DFT results

Formula	Space group	Theory	Result
Cr4Rh4Ir5	I4/m	r2SCAN	per-atom electron population of the occupied Cr(3d) states 4.9; barycentre of the filled part of the Cr 3d band referenced to the Fermi energy -2.21 eV; per-atom electron population of the occupied Rh(4d) states 8.2; barycentre of the filled part of the Rh 4d band referenced to the Fermi energy -2.98 eV; per-atom electron population of the occupied Ir(5d) states 7.9; barycentre of the filled part of the Ir 5d band referenced to the Fermi energy -3.62 eV
C28H26N4O4	P-1	r2SCAN+rVV10	per-atom electron population of the occupied N(2p) states 3.5; occupied N 2p band centre relative to the VBM -3.90 eV
C12H16NiO2S8	P-1	r2SCAN+rVV10	per-atom electron population of the occupied O(2p) states 4.4; occupied O 2p band centre relative to the VBM -3.92 eV; per-atom electron population of the occupied S(3p) states 4.0; occupied S 3p band centre relative to the VBM -2.97 eV
GaSn4	C2/m	r2SCAN	per-atom electron population of the occupied Sn(5p) states 2.3; barycentre of the filled part of the Sn 5p band referenced to the Fermi energy -3.28 eV
SrCaTeSe	R3m	r2SCAN+rVV10	per-atom electron population of the occupied Te(5s) states 1.8; occupied Te 5s band centre relative to the VBM -9.84 eV; per-atom electron population of the occupied Te(5p) states 5.4; occupied Te 5p band centre relative to the VBM -1.38 eV; per-atom electron population of the occupied Se(4p) states 5.4; occupied Se 4p band centre relative to the VBM -1.92 eV
ZnGaSn2	P4/mmm	r2SCAN	per-atom electron population of the occupied Sn(5s) states 1.6; barycentre of the filled part of the Sn 5s band referenced to the Fermi energy -6.63 eV; per-atom electron population of the occupied Sn(5p) states 2.5; barycentre of the filled part of the Sn 5p band referenced to the Fermi energy -3.58 eV
Sb4O6I	C2/m	r2SCAN+rVV10	per-atom electron population of the occupied I(5p) states 5.2; barycentre of the filled part of the I 5p band referenced to the Fermi energy -1.80 eV
Hf5GaSn3	P63/mcm	r2SCAN	per-atom electron population of the occupied Sn(5s) states 1.2; barycentre of the filled part of the Sn 5s band referenced to the Fermi energy -8.00 eV; per-atom electron population of the occupied Sn(5p) states 2.9; barycentre of the filled part of the Sn 5p band referenced to the Fermi energy -2.95 eV
AgHgSI	P2_12_12_1	r2SCAN+rVV10	per-atom electron population of the occupied Ag(4d) states 9.9; occupied Ag 4d band centre relative to the VBM -2.74 eV; per-atom electron population of the occupied Hg(5d) states 9.9; occupied Hg 5d band centre relative to the VBM -6.65 eV; per-atom electron population of the occupied S(3p) states 4.8; occupied S 3p band centre relative to the VBM -3.06 eV
Sc2HfCu4Si4	Immm	r2SCAN	per-atom electron population of the occupied Si(3p) states 3.4; barycentre of the filled part of the Si 3p band referenced to the Fermi energy -3.77 eV
Eu3MnAlS7	P6_3	r2SCAN	per-atom electron population of the occupied Eu(5d) states 1.6; per-atom electron population of the occupied Eu(4f) states 6.6; barycentre of the filled part of the Eu 4f band referenced to the Fermi energy -0.61 eV; per-atom electron population of the occupied Mn(3d) states 5.2; barycentre of the filled part of the Mn 3d band referenced to the Fermi energy -3.80 eV; per-atom electron population of the occupied Al(3p) states 1.6
CaMn2O4	P-1	r2SCAN+U	per-atom electron population of the occupied Mn(3d) states 4.9; occupied Mn 3d band centre relative to the VBM -3.30 eV; per-atom electron population of the occupied O(2p) states 5.1; occupied O 2p band centre relative to the VBM -2.96 eV
Ho5Pt3	P6_3/mcm	r2SCAN	per-atom electron population of the occupied Ho(5d) states 2.1; barycentre of the filled part of the Ho 5d band referenced to the Fermi energy -2.45 eV; per-atom electron population of the occupied Pt(5d) states 9.0; barycentre of the filled part of the Pt 5d band referenced to the Fermi energy -3.81 eV
Ti2NbP	Pnma	r2SCAN	per-atom electron population of the occupied Ti(3d) states 3.0; barycentre of the filled part of the Ti 3d band referenced to the Fermi energy -1.67 eV; per-atom electron population of the occupied Nb(4d) states 4.4; barycentre of the filled part of the Nb 4d band referenced to the Fermi energy -2.02 eV; per-atom electron population of the occupied P(3p) states 3.8; barycentre of the filled part of the P 3p band referenced to the Fermi energy -4.61 eV
C4H8Br4O2Sn	Pbcn	r2SCAN+rVV10	per-atom electron population of the occupied Sn(5s) states 1.1; occupied Sn 5s band centre relative to the VBM -7.47 eV; per-atom electron population of the occupied Sn(5p) states 1.2; occupied Sn 5p band centre relative to the VBM -3.09 eV; per-atom electron population of the occupied H(1s) states 0.7; occupied H 1s band centre relative to the VBM -5.04 eV
MnAu5Zn6	Immm	r2SCAN	per-atom electron population of the occupied Mn(3d) states 5.6; barycentre of the filled part of the Mn 3d band referenced to the Fermi energy -3.51 eV; per-atom electron population of the occupied Au(5d) states 9.8; barycentre of the filled part of the Au 5d band referenced to the Fermi energy -5.30 eV; per-atom electron population of the occupied Zn(3d) states 10; barycentre of the filled part of the Zn 3d band referenced to the Fermi energy -7.94 eV
C12H20MnN6O8S2	C2/m	r2SCAN+rVV10	per-atom electron population of the occupied Mn(3d) states 5.2; occupied Mn 3d band centre relative to the VBM -1.67 eV; per-atom electron population of the occupied C(2p) states 2.5; occupied C 2p band centre relative to the VBM -6.36 eV; per-atom electron population of the occupied O(2p) states 4.8; occupied O 2p band centre relative to the VBM -5.17 eV
YAg2	I4/mmm	r2SCAN	per-atom electron population of the occupied Y(4d) states 2.3; barycentre of the filled part of the Y 4d band referenced to the Fermi energy -2.20 eV; per-atom electron population of the occupied Ag(4d) states 9.8; barycentre of the filled part of the Ag 4d band referenced to the Fermi energy -5.19 eV
CaBi2PdO6	R3	r2SCAN	per-atom electron population of the occupied O(2p) states 5.0; occupied O 2p band centre relative to the VBM -2.93 eV
Hf2TiIrAu2Al3	Amm2	r2SCAN	per-atom electron population of the occupied Hf(5d) states 3.0; barycentre of the filled part of the Hf 5d band referenced to the Fermi energy -2.50 eV; per-atom electron population of the occupied Ti(3d) states 2.8; barycentre of the filled part of the Ti 3d band referenced to the Fermi energy -1.61 eV; per-atom electron population of the occupied Ir(5d) states 8.1; barycentre of the filled part of the Ir 5d band referenced to the Fermi energy -3.46 eV
LaBi2O4Te	P4/mmm	r2SCAN	per-atom electron population of the occupied Bi(6p) states 1.5; barycentre of the filled part of the Bi 6p band referenced to the Fermi energy -3.99 eV; per-atom electron population of the occupied O(2p) states 4.9; barycentre of the filled part of the O 2p band referenced to the Fermi energy -2.92 eV; per-atom electron population of the occupied Te(5s) states 1.9; barycentre of the filled part of the Te 5s band referenced to the Fermi energy -10.10 eV
EuCr2B6	Immm	r2SCAN	per-atom electron population of the occupied B(2p) states 2.4; barycentre of the filled part of the B 2p band referenced to the Fermi energy -4.91 eV
Ba2ThZrS6	P2_1/c	r2SCAN+rVV10	per-atom electron population of the occupied Ba(5p) states 6.0; occupied Ba 5p band centre relative to the VBM -11.73 eV; per-atom electron population of the occupied Th(6d) states 2.4; per-atom electron population of the occupied Th(5f) states 0.7; occupied Th 5f band centre relative to the VBM -1.00 eV; per-atom electron population of the occupied Zr(4d) states 2.6
Fe4O2(O3)(AsO4)3(O2)2	Cmm2	r2SCAN+U	per-atom electron population of the occupied O(2p) states 4.6; occupied O 2p band centre relative to the VBM -3.06 eV
CoP2	Pnnm	r2SCAN	per-atom electron population of the occupied Co(3d) states 7.9; barycentre of the filled part of the Co 3d band referenced to the Fermi energy -2.46 eV; per-atom electron population of the occupied P(3p) states 3.4; barycentre of the filled part of the P 3p band referenced to the Fermi energy -4.34 eV
In3CrO6	P2_1/c	r2SCAN+U	per-atom electron population of the occupied In(5s) states 0.6; occupied In 5s band centre relative to the VBM -5.56 eV; per-atom electron population of the occupied In(5p) states 0.7; occupied In 5p band centre relative to the VBM -3.95 eV; per-atom electron population of the occupied Cr(3d) states 4.1; occupied Cr 3d band centre relative to the VBM -1.90 eV
La3Ni2Al2	Pbcm	r2SCAN	per-atom electron population of the occupied La(5d) states 2.3; barycentre of the filled part of the La 5d band referenced to the Fermi energy -1.89 eV; per-atom electron population of the occupied La(4f) states 0.2; barycentre of the filled part of the La 4f band referenced to the Fermi energy -1.33 eV; per-atom electron population of the occupied Ni(3d) states 8.9; barycentre of the filled part of the Ni 3d band referenced to the Fermi energy -1.92 eV
C4H14Al2N2O10P2	P2_1/c	r2SCAN+rVV10	per-atom electron population of the occupied C(2p) states 2.9; occupied C 2p band centre relative to the VBM -4.83 eV; per-atom electron population of the occupied P(3p) states 1.1; occupied P 3p band centre relative to the VBM -4.82 eV; per-atom electron population of the occupied O(2p) states 5.1; occupied O 2p band centre relative to the VBM -2.64 eV
NbRuPtGa	I-4m2	r2SCAN	per-atom electron population of the occupied Nb(4d) states 4.1; barycentre of the filled part of the Nb 4d band referenced to the Fermi energy -3.45 eV; per-atom electron population of the occupied Ru(4d) states 7.4; barycentre of the filled part of the Ru 4d band referenced to the Fermi energy -2.64 eV; per-atom electron population of the occupied Pt(5d) states 8.8; barycentre of the filled part of the Pt 5d band referenced to the Fermi energy -4.46 eV
NiCu3Au2	Cmmm	r2SCAN	per-atom electron population of the occupied Ni(3d) states 9.0; barycentre of the filled part of the Ni 3d band referenced to the Fermi energy -1.21 eV; per-atom electron population of the occupied Cu(3d) states 9.8; barycentre of the filled part of the Cu 3d band referenced to the Fermi energy -2.57 eV; per-atom electron population of the occupied Au(5d) states 9.7; barycentre of the filled part of the Au 5d band referenced to the Fermi energy -4.96 eV
RbAg2IrCl6	R-3	r2SCAN+rVV10	per-atom electron population of the occupied Rb(4p) states 6.0; occupied Rb 4p band centre relative to the VBM -10.28 eV; per-atom electron population of the occupied Ag(4d) states 9.9; occupied Ag 4d band centre relative to the VBM -1.89 eV; per-atom electron population of the occupied Ir(5d) states 7.4; occupied Ir 5d band centre relative to the VBM -2.31 eV
Sr2Ag5Sn3	Ibam	r2SCAN	per-atom electron population of the occupied Ag(4d) states 9.8; barycentre of the filled part of the Ag 4d band referenced to the Fermi energy -4.98 eV; per-atom electron population of the occupied Sn(5s) states 1.6; barycentre of the filled part of the Sn 5s band referenced to the Fermi energy -7.36 eV; per-atom electron population of the occupied Sn(5p) states 3.5; barycentre of the filled part of the Sn 5p band referenced to the Fermi energy -2.31 eV